Relaxed structures from a DFT study of the reaction Si-O-H* + SiH3(NiPr2) → Si-O-SiH3* + HNiPr2 (next cycle's ligand exchange; following O-H* + SiCl4 → O-SiCl3* + HCl and then O-SiCl3* + H2O → O-SiCl2(OH)* + HCl and then O-SiCl2(OH)* + H2O → O-SiCl(OH)2* + HCl and then O-SiCl(OH)2* + H2O → O-Si(OH)3* + HCl; the grafted Si is bonded to one O of the surface) on α-cristobalite SiO2(101) with 4.9 single silanols per nm²

They can include metastable forms, forms that only their symmetry keeps from distorting, and reference structures, such as a clean host or a free molecule. Many lattices were held, and may come from another functional. Learned potentials proposed many of the starting structures, and made any amorphous part.

A slab (6 C, 35 H, 1 N, 67 O and 34 Si atoms), relaxed in r2SCAN+rVV10 with the first 40 atoms held:
143
Lattice="12.8567 0 0 -2.0524 12.6918 0 0 0 27.5" pbc="T T F"
H 7.08 2.814 6
H 3.353 5.987 6
H -0.375 9.16 6
H 8.755 12.333 6
H 1.73 0.184 6.474
H 10.859 3.357 6.474
H 7.132 6.53 6.474
H 3.405 9.703 6.474
O 5.86 1.102 7.332
O 2.133 4.275 7.332
O 11.262 7.448 7.332
O 7.535 10.621 7.332
Si 6.589 2.542 7.355
Si 2.862 5.715 7.355
Si -0.866 8.888 7.355
Si 8.264 12.061 7.355
Si 2.254 0.294 7.843
O 9.266 0.518 7.774
Si 11.383 3.467 7.843
O 5.539 3.691 7.774
Si 7.656 6.64 7.843
O 1.812 6.864 7.774
Si 3.929 9.813 7.843
O 10.942 10.037 7.774
O 0 2.816 7.898
O 9.129 5.989 7.898
O 5.402 9.162 7.898
O 1.675 12.335 7.898
Si 5.232 0.017 8.345
O 2.383 1.84 8.29
Si 1.505 3.19 8.345
O 11.512 5.013 8.29
Si 10.634 6.363 8.345
O 7.785 8.186 8.29
Si 6.907 9.536 8.345
O 4.058 11.358 8.29
O 7.806 2.577 8.414
O 4.078 5.75 8.414
O 0.351 8.923 8.414
O 9.48 12.096 8.414
Si 5.385 4.898 8.838
Si 10.774 11.236 8.848
Si 9.106 1.717 8.854
O 10.408 2.674 8.867
O 6.682 5.857 8.864
Si 1.651 8.064 8.856
O 2.953 9.022 8.866
O -0.775 12.188 8.87
O 5.211 0.643 9.84
O 1.528 3.793 9.842
O 10.675 7.013 9.821
O 6.934 10.202 9.815
O 5.237 4.315 10.332
O 10.519 10.631 10.322
O 8.913 1.139 10.351
O 1.482 7.468 10.351
O 9.307 5.293 11.24
O 5.483 8.532 11.201
Si 4.605 0.415 11.323
O 0.123 2.136 11.344
Si 0.902 3.552 11.309
Si 10.039 6.737 11.271
Si 6.282 9.939 11.261
O 1.765 11.693 11.339
O -0.123 4.762 11.634
O 8.978 7.901 11.626
O 3.605 1.623 11.726
O 5.266 11.127 11.652
Si 5.76 4.571 11.839
Si 11.076 10.787 11.831
Si 9.45 1.314 11.871
Si 1.981 7.674 11.881
O -0.313 10.125 11.924
O 10.913 0.665 12.048
O 7.214 3.927 12.108
O 3.461 7.066 12.118
O 5.89 6.139 12.201
O -1.618 12.34 12.234
O 9.586 2.875 12.268
Si 5.002 7.481 12.34
O 2.086 9.238 12.255
O 5.817 0.451 12.394
Si 12.453 1.022 12.405
O 2.079 3.615 12.417
Si 8.768 4.26 12.373
O 11.209 6.784 12.388
O 7.455 9.925 12.376
Si 1.179 10.572 12.355
Si 8.76 9.05 12.748
O 8.407 0.555 12.849
Si 3.44 2.824 12.806
O 4.69 3.85 12.793
Si -0.341 5.906 12.758
O 0.953 6.874 12.847
O 10.057 10.012 12.826
Si 5.067 12.272 12.782
O 8.982 4.929 13.847
O 5.224 8.155 13.81
O 1.236 11.138 13.844
O -0.208 1.588 13.91
H 6.141 8.158 14.127
H 9.898 4.916 14.168
O -0.723 5.223 14.191
O 8.375 8.363 14.178
O 4.779 11.599 14.241
O 3.35 2.279 14.321
H 4.94 10.65 14.318
H 6.011 2.226 14.372
H 8.815 7.536 14.403
H 0.375 1.05 14.482
H -0.231 4.437 14.457
H 3.966 5.155 14.754
H 2.406 1.126 14.968
H 7.603 2.603 15.043
H 3.881 2.796 15.045
H 6.103 4.594 15.051
O 1.929 0.306 15.259
C 6.539 2.513 15.282
Si 0.94 11.76 15.309
H 3.154 12.092 15.396
H 1.932 3.93 15.597
H 1.79 5.7 15.656
C 6.029 3.836 15.842
C 3.813 5.008 15.832
O 2.353 12.302 15.901
H 6.426 1.707 16.013
C 2.317 4.836 16.072
N 4.565 3.755 16.17
H 3.708 7.115 16.235
O 0.275 10.553 16.171
H 5.348 6.491 16.286
C 4.314 6.26 16.544
H 7.92 4.476 16.645
C 6.911 4.272 17.013
H -0.154 10.791 16.995
H 2.08 4.795 17.141
H 2.809 2.283 17.491
H 6.54 5.168 17.511
H 4.236 6.158 17.63
Si 4.128 2.928 17.666
H 6.99 3.474 17.758
H 5.151 1.902 17.94
H 4.048 3.854 18.828

A slab (18 H, 67 O and 33 Si atoms), relaxed in r2SCAN+rVV10 with the first 40 atoms held:
118
Lattice="12.8567 0 0 -2.0524 12.6918 0 0 0 27.5" pbc="T T F"
H 7.08 2.814 6
H 3.353 5.987 6
H -0.375 9.16 6
H 8.755 12.333 6
H 1.73 0.184 6.474
H 10.859 3.357 6.474
H 7.132 6.53 6.474
H 3.405 9.703 6.474
O 5.86 1.102 7.332
O 2.133 4.275 7.332
O 11.262 7.448 7.332
O 7.535 10.621 7.332
Si 6.589 2.542 7.355
Si 2.862 5.715 7.355
Si -0.866 8.888 7.355
Si 8.264 12.061 7.355
Si 2.254 0.294 7.843
O 9.266 0.518 7.774
Si 11.383 3.467 7.843
O 5.539 3.691 7.774
Si 7.656 6.64 7.843
O 1.812 6.864 7.774
Si 3.929 9.813 7.843
O 10.942 10.037 7.774
O 0 2.816 7.898
O 9.129 5.989 7.898
O 5.402 9.162 7.898
O 1.675 12.335 7.898
Si 5.232 0.017 8.345
O 2.383 1.84 8.29
Si 1.505 3.19 8.345
O 11.512 5.013 8.29
Si 10.634 6.363 8.345
O 7.785 8.186 8.29
Si 6.907 9.536 8.345
O 4.058 11.358 8.29
O 7.806 2.577 8.414
O 4.078 5.75 8.414
O 0.351 8.923 8.414
O 9.48 12.096 8.414
Si 5.384 4.897 8.846
Si 10.773 11.236 8.847
Si 9.105 1.718 8.852
O 10.41 2.671 8.866
O 6.682 5.855 8.864
Si 1.651 8.064 8.854
O 2.952 9.024 8.866
O -0.774 12.187 8.871
O 5.216 0.622 9.847
O 1.536 3.788 9.847
O 10.685 7.023 9.814
O 6.94 10.206 9.813
O 8.897 1.143 10.347
O 5.233 4.326 10.347
O 1.479 7.467 10.346
O 10.513 10.637 10.321
O 9.33 5.285 11.213
O 5.493 8.532 11.193
Si 4.629 0.433 11.339
Si 0.923 3.56 11.322
Si 10.049 6.734 11.262
Si 6.295 9.935 11.26
O 0.157 2.137 11.368
O 1.764 11.729 11.43
O -0.104 4.765 11.645
O 8.982 7.891 11.619
O 3.655 1.666 11.715
O 5.278 11.126 11.651
Si 11.076 10.78 11.828
Si 9.462 1.318 11.856
Si 5.774 4.578 11.853
Si 1.99 7.676 11.871
O -0.309 10.122 11.9
O 10.925 0.659 11.99
O 7.234 3.936 12.088
O 3.469 7.067 12.092
O 5.901 6.148 12.21
O 2.1 9.245 12.235
O -1.617 12.331 12.249
O 9.603 2.875 12.261
Si 5.006 7.486 12.337
O 5.851 0.474 12.401
Si 12.451 1.013 12.393
O 2.1 3.633 12.433
Si 8.788 4.265 12.357
O 11.218 6.785 12.379
O 7.47 9.923 12.371
Si 1.172 10.557 12.377
Si 8.767 9.034 12.748
O 8.44 0.548 12.85
Si 3.462 2.85 12.811
O 4.725 3.85 12.833
Si -0.329 5.918 12.763
O 0.959 6.892 12.843
O 10.066 9.998 12.825
Si 5.096 12.277 12.772
O 9.004 4.957 13.817
O 5.206 8.186 13.797
O 12.597 1.58 13.907
O 1.158 11.016 13.91
H 9.908 4.918 14.165
O -0.71 5.246 14.198
H 6.107 8.153 14.151
O 8.389 8.344 14.174
O 4.795 11.613 14.236
O 3.274 2.28 14.319
H 4.906 10.657 14.317
H 8.767 7.476 14.358
H 0.16 0.971 14.536
H -0.195 4.488 14.493
H 3.997 1.735 14.695
H 2.157 1.099 14.973
H 3.265 12.376 15.109
O 1.879 0.223 15.316
Si 1.074 11.866 15.277
O 4.48 0.095 15.393
O 0.916 10.758 16.447
H 0.747 11.081 17.334

A slab (20 H, 67 O and 34 Si atoms), relaxed in r2SCAN+rVV10 with the first 40 atoms held:
121
Lattice="12.8567 0 0 -2.0524 12.6918 0 0 0 27.5" pbc="T T F"
H 7.08 2.814 6
H 3.353 5.987 6
H -0.375 9.16 6
H 8.755 12.333 6
H 1.73 0.184 6.474
H 10.859 3.357 6.474
H 7.132 6.53 6.474
H 3.405 9.703 6.474
O 5.86 1.102 7.332
O 2.133 4.275 7.332
O 11.262 7.448 7.332
O 7.535 10.621 7.332
Si 6.589 2.542 7.355
Si 2.862 5.715 7.355
Si -0.866 8.888 7.355
Si 8.264 12.061 7.355
Si 2.254 0.294 7.843
O 9.266 0.518 7.774
Si 11.383 3.467 7.843
O 5.539 3.691 7.774
Si 7.656 6.64 7.843
O 1.812 6.864 7.774
Si 3.929 9.813 7.843
O 10.942 10.037 7.774
O 0 2.816 7.898
O 9.129 5.989 7.898
O 5.402 9.162 7.898
O 1.675 12.335 7.898
Si 5.232 0.017 8.345
O 2.383 1.84 8.29
Si 1.505 3.19 8.345
O 11.512 5.013 8.29
Si 10.634 6.363 8.345
O 7.785 8.186 8.29
Si 6.907 9.536 8.345
O 4.058 11.358 8.29
O 7.806 2.577 8.414
O 4.078 5.75 8.414
O 0.351 8.923 8.414
O 9.48 12.096 8.414
Si 9.111 1.722 8.848
Si 1.646 8.064 8.848
Si 10.773 11.237 8.847
O 10.41 2.679 8.863
Si 5.379 4.892 8.857
O 6.68 5.85 8.865
O 2.954 9.016 8.871
O -0.771 12.183 8.869
O 5.265 0.626 9.843
O 1.556 3.827 9.825
O 10.69 7.018 9.815
O 6.902 10.152 9.843
O 8.956 1.144 10.345
O 1.41 7.479 10.336
O 10.5 10.659 10.328
O 5.199 4.322 10.359
O 0.211 2.061 11.219
O 9.251 5.305 11.172
Si 4.655 0.343 11.311
Si 0.934 3.51 11.276
Si 10.034 6.719 11.251
O 5.535 8.474 11.329
Si 6.318 9.895 11.326
O 1.846 11.597 11.271
O -0.133 4.668 11.641
O 9.004 7.899 11.62
O 3.617 1.519 11.69
O 5.312 11.086 11.749
Si 11.083 10.79 11.829
Si 9.488 1.367 11.859
Si 5.709 4.489 11.891
Si 1.934 7.61 11.858
O -0.302 10.122 11.852
O 3.415 6.991 11.988
O 10.953 0.73 12.085
O 7.198 3.894 12.083
O 9.613 2.932 12.238
Si 8.74 4.285 12.33
O 5.799 6.047 12.324
O 2.057 9.161 12.318
Si 1.191 10.528 12.291
O -1.602 12.334 12.272
O 5.823 0.36 12.428
Si 12.508 1.046 12.361
O 2.102 3.548 12.392
O 11.199 6.703 12.373
Si 4.923 7.401 12.38
O 7.518 9.905 12.408
O 8.433 0.626 12.818
Si 3.409 2.683 12.806
O 4.7 3.66 12.842
Si -0.361 5.818 12.757
O 0.928 6.798 12.831
Si 8.815 9.016 12.779
O 10.105 9.994 12.84
Si 5.147 12.284 12.832
O -0.128 1.739 13.82
O 8.946 5.006 13.78
O 1.176 11.168 13.77
O 4.888 8.044 13.88
H 0.771 1.687 14.179
H 9.84 4.942 14.15
O -0.73 5.135 14.189
O 8.524 8.301 14.207
O 3.043 2.059 14.254
H 8.731 7.36 14.27
H 5.733 8.202 14.318
H -0.365 4.259 14.364
O 5.061 11.788 14.367
H 4.529 11.007 14.619
H 3.63 1.416 14.694
H 3.123 9.281 14.844
Si 1.881 11.187 15.229
H 5.505 0.046 15.284
O 3.14 10.143 15.278
H -0.959 9.207 15.376
O 2.511 12.665 15.51
H -1.623 11.527 15.57
Si -0.847 10.434 16.2
O 0.74 10.877 16.315
H -1.337 10.179 17.569

A slab (20 H, 67 O and 34 Si atoms), relaxed in r2SCAN+rVV10 with the first 40 atoms held:
121
Lattice="12.8567 0 0 -2.0524 12.6918 0 0 0 27.5" pbc="T T F"
H 7.08 2.814 6
H 3.353 5.987 6
H -0.375 9.16 6
H 8.755 12.333 6
H 1.73 0.184 6.474
H 10.859 3.357 6.474
H 7.132 6.53 6.474
H 3.405 9.703 6.474
O 5.86 1.102 7.332
O 2.133 4.275 7.332
O 11.262 7.448 7.332
O 7.535 10.621 7.332
Si 6.589 2.542 7.355
Si 2.862 5.715 7.355
Si -0.866 8.888 7.355
Si 8.264 12.061 7.355
Si 2.254 0.294 7.843
O 9.266 0.518 7.774
Si 11.383 3.467 7.843
O 5.539 3.691 7.774
Si 7.656 6.64 7.843
O 1.812 6.864 7.774
Si 3.929 9.813 7.843
O 10.942 10.037 7.774
O 0 2.816 7.898
O 9.129 5.989 7.898
O 5.402 9.162 7.898
O 1.675 12.335 7.898
Si 5.232 0.017 8.345
O 2.383 1.84 8.29
Si 1.505 3.19 8.345
O 11.512 5.013 8.29
Si 10.634 6.363 8.345
O 7.785 8.186 8.29
Si 6.907 9.536 8.345
O 4.058 11.358 8.29
O 7.806 2.577 8.414
O 4.078 5.75 8.414
O 0.351 8.923 8.414
O 9.48 12.096 8.414
Si 5.383 4.896 8.847
Si 10.772 11.236 8.847
Si 9.105 1.718 8.853
O 10.41 2.671 8.867
O 6.682 5.853 8.864
Si 1.651 8.064 8.854
O 2.952 9.023 8.866
O -0.774 12.186 8.87
O 5.234 0.641 9.839
O 10.688 7.016 9.817
O 6.938 10.196 9.817
O 1.532 3.781 9.851
O 8.896 1.145 10.348
O 5.224 4.327 10.347
O 1.476 7.473 10.349
O 10.499 10.638 10.319
O 9.335 5.265 11.204
O 5.505 8.508 11.201
Si 4.626 0.411 11.316
Si 0.921 3.54 11.325
Si 10.051 6.716 11.262
Si 6.3 9.916 11.266
O 1.774 11.695 11.326
O 0.149 2.119 11.363
O 8.977 7.866 11.617
O 3.638 1.626 11.711
O -0.104 4.744 11.662
O 5.278 11.102 11.659
Si 11.066 10.768 11.825
Si 9.45 1.309 11.863
Si 5.764 4.559 11.857
Si 1.983 7.676 11.876
O -0.315 10.118 11.873
O 10.913 0.649 12.002
O 7.229 3.926 12.077
O 3.462 7.07 12.096
O 5.881 6.124 12.237
O 9.594 2.864 12.279
Si 5.001 7.474 12.348
O 2.084 9.243 12.256
Si 1.168 10.57 12.324
O -1.632 12.316 12.262
O 5.827 0.432 12.402
Si 12.442 1.003 12.397
O 2.1 3.599 12.436
Si 8.781 4.257 12.353
O 11.215 6.765 12.384
O 7.476 9.905 12.375
Si 8.769 9.008 12.749
O 8.419 0.539 12.845
Si 3.458 2.809 12.811
O 4.725 3.804 12.827
Si -0.329 5.903 12.772
O 0.956 6.882 12.843
O 10.07 9.97 12.822
Si 5.083 12.254 12.778
O 8.987 4.969 13.806
O 5.199 8.181 13.806
O 1.162 11.135 13.818
O 12.598 1.585 13.904
H 9.883 4.918 14.17
O -0.699 5.242 14.215
H 6.097 8.139 14.167
O 8.4 8.308 14.173
O 4.788 11.59 14.241
O 3.27 2.236 14.319
H 8.738 7.416 14.32
H 4.933 10.639 14.326
H 0.132 0.974 14.548
H -0.208 4.461 14.492
H 3.999 1.724 14.717
H 2.133 1.071 15.029
H -0.387 8.704 15.232
H 3.246 12.318 15.195
Si 1.05 11.843 15.272
O 1.858 0.192 15.362
O 4.465 0.026 15.501
H 1.949 8.423 15.776
Si 0.671 9.03 16.22
O 0.839 10.662 16.348
H 0.298 8.509 17.55

A slab (20 H, 67 O and 34 Si atoms), relaxed in r2SCAN+rVV10 with the first 40 atoms held:
121
Lattice="12.8567 0 0 -2.0524 12.6918 0 0 0 27.5" pbc="T T F"
H 7.08 2.814 6
H 3.353 5.987 6
H -0.375 9.16 6
H 8.755 12.333 6
H 1.73 0.184 6.474
H 10.859 3.357 6.474
H 7.132 6.53 6.474
H 3.405 9.703 6.474
O 5.86 1.102 7.332
O 2.133 4.275 7.332
O 11.262 7.448 7.332
O 7.535 10.621 7.332
Si 6.589 2.542 7.355
Si 2.862 5.715 7.355
Si -0.866 8.888 7.355
Si 8.264 12.061 7.355
Si 2.254 0.294 7.843
O 9.266 0.518 7.774
Si 11.383 3.467 7.843
O 5.539 3.691 7.774
Si 7.656 6.64 7.843
O 1.812 6.864 7.774
Si 3.929 9.813 7.843
O 10.942 10.037 7.774
O 0 2.816 7.898
O 9.129 5.989 7.898
O 5.402 9.162 7.898
O 1.675 12.335 7.898
Si 5.232 0.017 8.345
O 2.383 1.84 8.29
Si 1.505 3.19 8.345
O 11.512 5.013 8.29
Si 10.634 6.363 8.345
O 7.785 8.186 8.29
Si 6.907 9.536 8.345
O 4.058 11.358 8.29
O 7.806 2.577 8.414
O 4.078 5.75 8.414
O 0.351 8.923 8.414
O 9.48 12.096 8.414
Si 5.383 4.897 8.846
Si 10.773 11.236 8.847
Si 9.105 1.719 8.852
O 10.41 2.671 8.867
O 6.681 5.854 8.863
Si 1.651 8.064 8.854
O 2.952 9.024 8.866
O -0.774 12.187 8.871
O 5.217 0.623 9.846
O 1.537 3.79 9.846
O 10.688 7.022 9.814
O 6.94 10.202 9.814
O 8.895 1.146 10.348
O 5.231 4.324 10.346
O 1.478 7.469 10.348
O 10.51 10.638 10.322
O 9.333 5.278 11.203
O 5.492 8.53 11.196
Si 4.63 0.43 11.338
Si 0.925 3.555 11.32
Si 10.05 6.728 11.259
Si 6.298 9.931 11.263
O 0.164 2.13 11.361
O 1.771 11.722 11.424
O -0.106 4.756 11.647
O 8.979 7.882 11.613
O 3.653 1.66 11.715
O 5.283 11.124 11.653
Si 11.074 10.776 11.829
Si 9.462 1.317 11.857
Si 5.774 4.574 11.852
Si 1.987 7.675 11.874
O -0.31 10.122 11.892
O 10.926 0.659 11.984
O 7.236 3.934 12.082
O 3.467 7.067 12.091
O 5.898 6.143 12.21
O 2.095 9.242 12.245
O 9.604 2.874 12.266
Si 5.004 7.482 12.338
O -1.621 12.326 12.257
O 5.854 0.473 12.396
Si 12.452 1.013 12.391
O 2.103 3.63 12.431
Si 8.789 4.264 12.352
O 11.217 6.777 12.379
O 7.472 9.913 12.374
Si 1.169 10.558 12.376
Si 8.769 9.021 12.747
Si 3.463 2.844 12.81
O 4.729 3.842 12.832
Si -0.33 5.91 12.764
O 0.956 6.885 12.842
O 10.067 9.986 12.824
Si 5.097 12.276 12.772
O 8.442 0.547 12.85
O 9.004 4.969 13.807
O 5.207 8.178 13.8
O 12.595 1.593 13.899
O 1.144 11.029 13.904
H 9.904 4.921 14.163
O -0.711 5.239 14.199
H 6.107 8.135 14.157
O 8.4 8.318 14.17
O 4.786 11.612 14.233
O 3.272 2.276 14.319
H 8.747 7.43 14.321
H 4.932 10.662 14.324
H 0.142 0.988 14.54
H -0.199 4.478 14.493
H 3.998 1.743 14.704
H 2.149 1.1 14.963
H 3.256 12.358 15.116
O 1.867 0.226 15.309
Si 1.06 11.867 15.281
O 4.475 0.075 15.415
O 0.881 10.797 16.465
Si 0.496 10.649 18.052
H -0.925 11.006 18.265
H 0.723 9.241 18.439
H 1.358 11.536 18.867

A slab (20 H, 67 O and 34 Si atoms), relaxed in r2SCAN+rVV10 with the first 40 atoms held:
121
Lattice="12.8567 0 0 -2.0524 12.6918 0 0 0 27.5" pbc="T T F"
H 7.08 2.814 6
H 3.353 5.987 6
H -0.375 9.16 6
H 8.755 12.333 6
H 1.73 0.184 6.474
H 10.859 3.357 6.474
H 7.132 6.53 6.474
H 3.405 9.703 6.474
O 5.86 1.102 7.332
O 2.133 4.275 7.332
O 11.262 7.448 7.332
O 7.535 10.621 7.332
Si 6.589 2.542 7.355
Si 2.862 5.715 7.355
Si -0.866 8.888 7.355
Si 8.264 12.061 7.355
Si 2.254 0.294 7.843
O 9.266 0.518 7.774
Si 11.383 3.467 7.843
O 5.539 3.691 7.774
Si 7.656 6.64 7.843
O 1.812 6.864 7.774
Si 3.929 9.813 7.843
O 10.942 10.037 7.774
O 0 2.816 7.898
O 9.129 5.989 7.898
O 5.402 9.162 7.898
O 1.675 12.335 7.898
Si 5.232 0.017 8.345
O 2.383 1.84 8.29
Si 1.505 3.19 8.345
O 11.512 5.013 8.29
Si 10.634 6.363 8.345
O 7.785 8.186 8.29
Si 6.907 9.536 8.345
O 4.058 11.358 8.29
O 7.806 2.577 8.414
O 4.078 5.75 8.414
O 0.351 8.923 8.414
O 9.48 12.096 8.414
Si 5.383 4.896 8.846
Si 10.772 11.236 8.846
Si 9.105 1.718 8.852
O 10.41 2.671 8.867
O 6.682 5.854 8.864
Si 1.652 8.065 8.854
O 2.952 9.024 8.867
O -0.774 12.186 8.871
O 5.233 0.642 9.838
O 10.686 7.017 9.817
O 6.938 10.2 9.816
O 1.533 3.783 9.85
O 8.895 1.14 10.346
O 5.227 4.322 10.346
O 1.481 7.472 10.349
O 10.499 10.637 10.319
O 9.332 5.273 11.213
O 5.507 8.514 11.203
Si 4.628 0.418 11.317
Si 0.922 3.546 11.326
Si 10.051 6.722 11.264
Si 6.301 9.923 11.266
O 1.775 11.703 11.334
O 0.147 2.127 11.365
O 8.981 7.877 11.622
O 3.64 1.634 11.71
O -0.1 4.753 11.66
O 5.278 11.107 11.662
Si 11.072 10.773 11.822
Si 9.453 1.308 11.858
Si 5.768 4.559 11.854
Si 1.989 7.68 11.875
O -0.311 10.12 11.868
O 10.915 0.646 11.995
O 7.232 3.923 12.081
O 3.468 7.073 12.1
O 5.888 6.125 12.224
O 2.092 9.248 12.248
O 9.6 2.864 12.267
Si 5.009 7.474 12.347
Si 1.171 10.572 12.323
O -1.624 12.322 12.252
O 5.83 0.442 12.401
Si 12.443 1.005 12.394
O 2.1 3.605 12.437
Si 8.784 4.255 12.356
O 11.218 6.773 12.383
O 7.479 9.915 12.375
O 8.423 0.542 12.845
Si 3.46 2.816 12.81
O 4.726 3.813 12.828
Si -0.326 5.912 12.771
O 0.959 6.891 12.844
Si 8.773 9.022 12.751
O 10.076 9.981 12.825
Si 5.084 12.261 12.778
O 8.993 4.95 13.815
O 5.215 8.168 13.809
O 1.16 11.123 13.823
O 12.591 1.578 13.904
H 9.892 4.903 14.174
O -0.697 5.253 14.215
H 6.116 8.127 14.163
O 8.397 8.333 14.178
O 4.78 11.604 14.243
O 3.273 2.244 14.319
H 4.955 10.66 14.345
H 8.777 7.465 14.363
H 0.145 0.971 14.541
H -0.191 4.486 14.504
H 4.001 1.727 14.717
H 2.138 1.083 15.003
H -0.545 8.792 15.24
H 3.234 12.318 15.192
O 1.851 0.206 15.336
Si 1.036 11.846 15.268
O 4.453 0.023 15.504
H 1.776 8.38 15.763
Si 0.539 9.057 16.22
O 0.799 10.677 16.351
H 0.148 8.554 17.553

A slab (20 H, 67 O and 34 Si atoms), relaxed in r2SCAN+rVV10 with the first 40 atoms held:
121
Lattice="12.8567 0 0 -2.0524 12.6918 0 0 0 27.5" pbc="T T F"
H 7.08 2.814 6
H 3.353 5.987 6
H -0.375 9.16 6
H 8.755 12.333 6
H 1.73 0.184 6.474
H 10.859 3.357 6.474
H 7.132 6.53 6.474
H 3.405 9.703 6.474
O 5.86 1.102 7.332
O 2.133 4.275 7.332
O 11.262 7.448 7.332
O 7.535 10.621 7.332
Si 6.589 2.542 7.355
Si 2.862 5.715 7.355
Si -0.866 8.888 7.355
Si 8.264 12.061 7.355
Si 2.254 0.294 7.843
O 9.266 0.518 7.774
Si 11.383 3.467 7.843
O 5.539 3.691 7.774
Si 7.656 6.64 7.843
O 1.812 6.864 7.774
Si 3.929 9.813 7.843
O 10.942 10.037 7.774
O 0 2.816 7.898
O 9.129 5.989 7.898
O 5.402 9.162 7.898
O 1.675 12.335 7.898
Si 5.232 0.017 8.345
O 2.383 1.84 8.29
Si 1.505 3.19 8.345
O 11.512 5.013 8.29
Si 10.634 6.363 8.345
O 7.785 8.186 8.29
Si 6.907 9.536 8.345
O 4.058 11.358 8.29
O 7.806 2.577 8.414
O 4.078 5.75 8.414
O 0.351 8.923 8.414
O 9.48 12.096 8.414
Si 5.383 4.896 8.847
Si 10.771 11.237 8.844
Si 9.104 1.719 8.851
O 10.41 2.671 8.867
O 6.683 5.852 8.865
Si 1.651 8.066 8.858
O 2.954 9.021 8.866
O -0.774 12.184 8.872
O 5.243 0.621 9.847
O 1.547 3.79 9.846
O 10.69 7.014 9.818
O 6.947 10.193 9.817
O 8.879 1.148 10.342
O 5.221 4.326 10.349
O 10.491 10.641 10.32
O 1.466 7.502 10.363
O 9.305 5.289 11.212
O 5.512 8.516 11.215
Si 4.646 0.381 11.328
O 0.132 2.106 11.291
Si 0.912 3.521 11.304
Si 10.052 6.724 11.263
Si 6.303 9.928 11.267
O 1.79 11.668 11.345
O -0.107 4.726 11.648
O 9.005 7.901 11.617
O 5.288 11.122 11.639
O 3.646 1.603 11.692
Si 11.06 10.796 11.817
Si 9.432 1.318 11.856
Si 5.753 4.562 11.86
Si 1.963 7.682 11.898
O -0.327 10.14 11.896
O 10.895 0.653 11.977
O 7.216 3.931 12.098
O 3.45 7.086 12.096
O 5.859 6.125 12.241
O 9.589 2.878 12.257
O 2.047 9.238 12.331
O -1.65 12.339 12.266
O 5.829 0.405 12.427
Si 12.416 1.031 12.368
O 2.077 3.541 12.434
Si 8.772 4.265 12.357
O 11.218 6.754 12.383
Si 4.989 7.483 12.354
O 7.485 9.917 12.373
Si 1.156 10.585 12.368
O 8.408 0.566 12.849
Si 3.458 2.782 12.781
O 4.707 3.799 12.827
Si -0.336 5.874 12.769
O 0.949 6.852 12.848
Si 8.775 9.027 12.755
Si 5.102 12.238 12.805
O 10.078 10.004 12.851
O 8.988 4.962 13.815
O 5.168 8.175 13.818
O 1.129 11.226 13.842
O 12.555 1.662 13.851
H 9.891 4.915 14.166
O -0.718 5.186 14.194
H 6.064 8.177 14.184
O 8.433 8.328 14.182
O 3.31 2.175 14.296
H 8.774 7.438 14.333
H 4.793 10.597 14.294
O 4.936 11.55 14.256
H -0.298 4.346 14.413
H 0.227 1.122 14.476
H 11.184 10.256 14.637
H 4.123 2.124 14.811
H 2.253 0.944 14.868
O 1.632 0.24 15.157
Si 0.205 11.421 15.177
O -0.971 10.327 15.294
H 4.728 0.594 16.435
O 1.171 11.219 16.453
H 3.595 11.199 17.241
Si 2.38 12.037 17.193
H 1.965 12.403 18.565
